| crystal | system | functional | remark | core-level Ga 2p binding-energy shift (relative to its element's mean in the defect-free film) [eV] |
|---|---|---|---|---|
| amorphous InGaZnO4 (cooled at 270 K/ps) | Ga atom (neighbours O at 1.80, 1.82 and 1.91 Å; H at 1.63 Å; nearest metal Zn at 3.13 Å; 1.63 Å from the defect) at an O vacancy holding two H (charge 0; as two H on metals; the missing O was bonded to 2 Ga and 1 Zn; nearest metals Zn at 1.8 Å, Ga at 2.0 Å, Ga at 2.2 Å, In at 3.6 Å and Zn at 3.7 Å) | r2SCAN ΔSCF | not checked against measurements; a learned potential made the glass; includes a lasting rearrangement of the glass | 0.08 |